Simulation summary

Calculations on the S-F pair (S_C–Fᵢ) in 4H-carborundum (4H polytype, charge 0, spin 1/2, on the hexagonal site of C, about Cs symmetry, nucleus: Si with 4 C at 1.88 to 1.89 Å, 2.73 Å from the atom with the most spin) with DD-PBE0 on HSE06 geometries (remark: probably depends on the cell's size; a mean over unlike nuclei or directions) yield a Voronoi spin population of the atom of 0.049 electrons. Calculations on the F-N pair (FO–NO) in hafnium zirconate (space group No. 7) (polar orthorhombic phase, Hf and Zr in alternate (001) planes, charge -1, spin 1/2, on the O site with 1 Hf and 2 Zr at a mean 2.11 Å and the O site with 2 Hf and 2 Zr at a mean 2.19 Å, about C1 symmetry, nucleus: N with 2 Zr at 2.09 to 2.21 Å and 2 Hf at 2.11 to 2.17 Å, part of the defect, 4.65 Å from the atom with the most spin) with HSE06 yield a smallest-magnitude principal value of the ¹⁴N hyperfine tensor of 0.03 MHz, a principal component of A(¹⁴N) with the second-largest magnitude of -0.06 MHz, a largest-magnitude principal component of the nitrogen-14 hyperfine interaction of -0.07 MHz and a core polarisation term of the ¹⁴N isotropic HFCC of 0.01 MHz. With HSE06, we obtain for a Ge dangling bond (backed by three Ge) with N in place of the Ge near the interface of GeO2 on Ge(001) (1.5 Å into the Ge from interface 2) (remark: one site in one model; not checked against measurements) a passivation reaction energy (negative if exothermic) exchanging atoms with N2 molecules and Ge (Fermi level at mid-gap of Ge) of 0.08 eV. Calculations on the F-Sc pair (FN–ScGa) in wurtzite gallium mononitride (space group No. 186) (net magnetization 1 μB (q = +1), 0 μB (q = 0)) with HSE06 (remark: one charge is never the lowest (negative U); it has rearranged away from the named sites; such values missed their lab check) yield an E_rel (q = +1, from the q = 0 geometry) of 1.29 eV, a Huang–Rhys factor for lattice relaxation after the charge-state change 0 → +1, evaluated in charge state +1 of 54, a ħΩ (charge +1, +1/0 configuration coordinate) of 22 meV, an E_rel (q = 0, from the q = +1 geometry) of 0.95 eV, a Huang–Rhys factor for lattice relaxation after the charge-state change +1 → 0, evaluated in charge state 0 of 39 and a ħΩ (charge 0, +1/0 configuration coordinate) of 22 meV. With r²SCAN on HSE06 geometries, we obtain for La on Hf's site next to Nb on Hf's site in monoclinic HfO2 (space group P21/c) (charge -1, spin 1/2, about C1 symmetry, nucleus: Nb with 7 O at 1.97 to 2.27 Å, part of the defect and with the most spin) (remark: transition-metal guests' couplings missed their lab check; the orbital term is left out, and may be large; in a test radical the isotropic part was over 25% off the all-electron value) a dipolar ⁹³Nb hyperfine coupling T (A∥ = A_iso + 2T) of -89.1 MHz. Calculations on Au on Si's site next to Sn on Si's site in diamond cubic Si (space group Fd-3m) (in its lowest form at each charge) with DD-r²SCAN (remark: the spin is unsure) yield a minimum principal component of the elastic dipole tensor, charge state +1, Fermi level at the valence band maximum (positive for expansion) of 2.3 eV, a middle of the three eigenvalues of the elastic dipole P, charge state q = +1, Fermi level pinned at the VBM, P > 0 for expansion of 3.8 eV and an elastic dipole tensor, max. principal value (q = +1, EF at VBM, > 0 for expansion) of 19.0 eV. With r²SCAN+rVV10, we obtain for a single Al adatom on Ru(0001) under 3% of biaxial tension (remark: not checked against measurements) an Ed (hopping, easiest direction) of 0.253 eV. Calculations on an O atom (bonded to 2 In and 1 Ga; 2.53 Å from the defect) at an O vacancy with one H 2.7 Å away (charge -1; as H on metal; the missing O was bonded to 1 In, 1 Ga and 1 Zn; the metals nearest to the vacant site are Zn at 1.8 Å, In at 1.8 Å, In at 2.8 Å, In at 2.9 Å and Ga at 3.1 Å) in amorphous In-Ga-Zn oxide (In:Ga:Zn = 4:2:3) with HSE06 on r²SCAN geometries (remark: such values missed their lab check; a learned potential made the glass; metals trap two of the electrons, and in HSE06 such forms are almost never as stable as charge +1) yield a ¹⁷O C_Q of 4.98 MHz. Calculations on the gas-phase protolysis TaBr5 + PH3 → Ta(PH2)Br4 + HBr with ωB97X-D3(BJ) yield a change in entropy from reactants to products at 298 K and 1 bar of 6.0 J/(mol K) and a zero-point energy correction to the reaction enthalpy of -1.3 kJ/mol. Calculations on the reaction O-H* + SiI4 → O-SiI3* + HI (first ligand exchange) on a-SiO₂ (4.1 OH/nm²) (1.45 nm² supercell) with rev-vdW-DF2//r²SCAN+rVV10 (remark: r2SCAN+rVV10 missed its lab check on barriers; one patch of a glass that a learned potential made) yield an E(TS) − E(adsorbed reactants) of 1.18 eV, a TS energy relative to isolated reactants of 0.40 eV, a reverse barrier height measured from the adsorbed product state of 1.09 eV and an overall barrier for reaction and desorption, taken as the largest uphill energy difference from any earlier to any later state of 1.18 eV. Calculations on Cl at the Σ9 (114)[1-10] symmetric tilt grain boundary in bcc W (substituting for W 1.6 Å from the boundary plane, one solute atom per 0.85 nm²) with r2SCAN (remark: this method missed its lab check) yield a ΔE_seg (bulk W substitutional reference, negative = exothermic segregation) of -2.52 eV. With HSE06, we obtain for a Gd dopant on an Al site (GdAl) in luzonite-type Ga₃AlAs₄ (ordered alloy) a sole stable charge state of 0.00 e. With optB88-vdW//rev-vdW-DF2, we obtain for SiI₃N(CH₃)₂ on the Si/Ti-terminated (0001) surface of Ti₅Si₃ (remark: the same calculation in rev-vdW-DF2 missed its lab check on binding energies; the program warned about an electronic state) a harmonic Gibbs free energy of adsorption at 10 Pa and 200 °C of -0.48 eV, a harmonic Gibbs free energy of adsorption at 10 Pa and 300 °C of -0.17 eV and a harmonic Gibbs free energy of adsorption at 10 Pa and 400 °C of 0.14 eV. With LAK on r²SCAN geometries, we obtain for an O atom (bonded to 2 Ga and 1 Zn; 2.76 Å from the defect) at an O vacancy (charge 0; the missing O was bonded to 3 Ga; nearest metals Ga at 1.5 Å, Ga at 1.6 Å, Ga at 2.2 Å, Ga at 3.1 Å and Zn at 3.5 Å) in amorphous gallium zinc oxide with an atomic Ga:Zn ratio of 5:1 (remark: such values missed their lab check; a learned potential made the glass) a ¹⁷O C_Q of 4.85 MHz. With r2SCAN, we obtain for a Zn atom (bonded to 4 O; to 5 O without the defect; 2.31 Å from the defect) at an O vacancy (charge 0; the missing O was bonded to 2 Ga and 2 Zn; nearest metals Ga at 1.5 Å, Zn at 1.6 Å, Zn at 2.3 Å, Ga at 2.7 Å and Ga at 3.5 Å) in amorphous InGaZnO_x (In/Ga/Zn molar ratio 1/3/6) (remark: not checked against measurements; a learned potential made the glass; with the core hole its sign may differ) a Zn 1s binding energy shift in the initial-state approximation, relative to the Zn mean in the pristine film of 0.32 eV and a Zn 1s binding energy shift without final-state effects, relative to the same atom in the absence of the defect of 0.35 eV. With TASK, we obtain for interstitial O near the interface of amorphous Al2O3 on amorphous InGa3Zn2O8 (4.4 Å into the amorphous InGa3Zn2O8 from interface 1, bonded to 1 In + 2 O at charge +2, bonded to 1 Ga + 1 In + 1 Zn at charge -2) (remark: one site in one model; its depth differs with its charge; the same calculation in HSE06 missed its lab check) an effective Hubbard correlation energy U of the defect at charge +1 of -0.09 eV. With r²SCAN+rVV10, we obtain for a shorted FeCAP made of (001)-oriented Pca21 HfO₂ and (111)-oriented, titanium-terminated TiN electrodes (8 cation planes thick, rock-salt TiN strained to fit the film, abrupt single-domain model, polarization counted from cubic fluorite, with 1 O removed for each outermost cation at its top interface, at the bottom electrode) (remark: this method missed its lab check; includes any change in the interface's bonding) a λ_eff of the electrode/film interface of -0.023 Å. Calculations on a Co dopant on a Ga site (CoGa) in indium gallium zinc oxide (space group No. 10) (Ga and Zn ordered in rows, charge -1, spin 3/2, about Cs symmetry, nucleus: O with 1 Co at 2.02 Å and 3 In at 2.16 to 2.19 Å, 2.02 Å from the atom with the most spin) with DD-PBE0 on HSE06 geometries yield a ¹⁷O A_iso of -14.7 MHz, a ¹⁷O anisotropic HFCC A_aniso (A∥ = A_iso + 2A_aniso) of -2.09 MHz, a ¹⁷O nuclear quadrupole coupling e²Qq/h of 0.57 MHz and a Voronoi spin population of the atom of 0.047 electrons. With rev-vdW-DF2 on r²SCAN+rVV10 geometries, we obtain for one N2 molecule in amorphous Y2Si2O7 (at one cell's lowest site, centred 2.23 Å from the nearest atom of the undisturbed glass, closest contact N to O 2.57 Å) (remark: not checked against measurements; a learned potential made the glass; bonds of the glass change) a solution energy E_sol (gas-phase reference, negative = bound) of 0.38 eV. Calculations on the reaction Si-O + H2 → Si-H + H-O of one molecule with one Si-O bond in amorphous Hf2Si2O5N2 (at one 1.63 Å bond picked for a low product, with the attacked Si bonded to 1 O and 3 N, and the leaving O to 1 Si and 2 Hf at angles of 123° and 126° to the bond) with PBE0-D3(BJ) on r²SCAN+rVV10 geometries (remark: the same calculation in r2SCAN+rVV10 missed its lab check on reaction energies; a learned potential made the glass; other bonds change too; the search is unsure in glasses with a metal) yield a ΔE_rxn (vs. free molecule + empty glass, negative = favourable) of 0.06 eV. Calculations on the gas-phase dissociative ionization e⁻ + MgCp(NHtBu) → Mg(NHtBu)⁺ (rearranged) + Cp + 2 e⁻ with B2GP-PLYP-D3(BJ)//ωB97X-D3(BJ) (remark: not checked against measurements) yield a 0 K thermochemical limit for the reaction of 10.24 eV. With LAK on r²SCAN geometries, we obtain for an O atom (bonded to 2 In and 1 Ga; 2.39 Å from the defect) at interstitial H (charge -1; as a hydroxyl; nearest metals Ga at 2.4 Å, In at 2.6 Å, Ga at 2.8 Å, In at 3.0 Å and In at 3.1 Å) in amorphous In-Ga oxide (In:Ga = 2:1) (remark: such values missed their lab check; a learned potential made the glass; metals trap two of the electrons, and in HSE06 such forms are almost never as stable as charge +1) a ¹⁷O C_Q of 4.89 MHz. Calculations on an I atom (bonded to 2 Zr of the surface) of reacted TiI4 (split into I3Ti (on O and Zr) and I (on Zr)) on clean (1̄11) face of ZrO₂ in the monoclinic phase (adsorbed at an areal density of 0.75/nm²) with r²SCAN on r²SCAN+rVV10 geometries (remark: other products may be lower) yield a Bader atomic charge q(I) in the electronic ground state of -0.60 e, a final-state Bader charge of I, including the core-hole charge of 0.08 e and an extra electrons in the adsorbate's Bader volumes with the core hole relative to the ground state (overestimate of charge transfer) of 0.23. Calculations on Mo((CH₃)₃CN)2(N(CH₃)₂)2* → Mo((CH₃)₃CN)2(CH₃NCH₂)(N(CH₃)₂)* + H* on Mo(321) at an Si precoverage of 5.4 nm⁻² (surface cell area 1.67 nm²) with r²SCAN+rVV10//rev-vdW-DF2 (remark: the same calculation in rev-vdW-DF2 missed its lab check on clean surfaces' barriers) yield a transition-state energy relative to the adsorbed reactant of 0.64 eV and an energy of the activated complex relative to the reactant in the gas phase of -2.71 eV. With r²SCAN+rVV10, we obtain for (Si, Ce) co-doped monoclinic Hf₀.₅Zr₀.₅O₂ (P21/c) with 6.25% Si and 6.25% Ce on the cation sites (no applied stress, one SQS realization with cell contents Hf₁₄Zr₁₄Si₂Ce₂O₆₄) (remark: the monoclinic phase is strongly distorted) an εr^S (static, mean) of 19.1, a smallest principal static relative permittivity, strain-clamped of 16.5, an intermediate principal static dielectric constant at constant strain of 19.0 and a highest principal component of the static clamped-strain permittivity of 21.8. Calculations on H interstitial in amorphous In-Ga-Zn-O (In:Ga:Zn = 5:1:3) (mean over 6 sites with 3 In around the hydroxyl's O, Fermi level at the conduction band minimum, against ½H2) with HSE06 (remark: a learned potential made the glass; not checked against measurements) yield an E_f (q = +1) of -0.93 eV. With transition-state theory on r²SCAN+rVV10 with PBEsol's prefactor, we obtain for a single Mg adatom on Hf(0001) (remark: this method missed its lab check on barriers; the slab's magnetism may be an artefact) a jump rate per path along the easiest diffusion direction at 25 °C of 8.3e+09 s⁻¹, a jump rate per path along the easiest diffusion direction at 100 °C of 2.7e+10 s⁻¹ and a jump rate per path along the easiest diffusion direction at 250 °C of 1e+11 s⁻¹. With r2SCAN, we obtain for a single interstitial Rh atom in a-AlN (charge state q = 0, lowest-energy site per supercell, averaged over supercells) (remark: this method missed its lab check; a learned potential made the glass) a nearest-neighbor distance of Rh of 2.06 Å. Calculations on V_O in amorphous Ga-Sn-Zn-O (Ga:Sn:Zn = 1:2:4 at. ratio) (mean of the values at the individual sites) with HISS (remark: a learned potential made the glass; not checked against measurements; some of its traps are shallow in r2SCAN, and may ionise in a larger cell) yield a (2+/0) transition level below the conduction band of 0.28 eV, a CTL (+2/0) depth from the CBM, including any downhill hop at each charge of 0.30 eV and an ε(+2/0) below the CBM, with both charge states at the same site of 0.51 eV. Calculations on the reaction Sc* + 3 F* + NH3(g) → Sc vacancy + ScF3(NH3)(g) at a top Sc atom (originally bonded to 6 F) on ScF₃(100) (6-fold coordinated site) (1.62 nm² surface cell) with ωB97M-V//r²SCAN+rVV10 (remark: not checked against measurements; includes a rearrangement of the surface; the vacancy's form may be peculiar to r2SCAN+rVV10) yield an overall energy of reaction per atom etched of 3.11 eV. With harmonic transition-state theory on rev-vdW-DF2, we obtain for dissociation of adsorbed SiH₃CH₃ into adsorbed CH₃ and SiH₃ on the Si-terminated (112) surface of tetragonal MoSi₂ carrying 1.8 C₆H₆ per nm² (surface cell area 1.65 nm²) (remark: this method missed its lab check on clean surfaces' barriers; an adsorbed state may be short-lived) a log10 of the site-normalized backward rate constant in s⁻¹ at unit coverages, 300 °C of -6.5. With HSE06 on r²SCAN geometries, we obtain for a single Ti impurity in carbon-doped silicon oxide (SiCOH) with 25% CH₂ bridging (charge state q = 0, lowest-energy site per supercell, averaged over supercells) (remark: not checked against measurements; the glass is a bond-switching model) an E_sol vs. isolated Ti atom of -2.33 eV.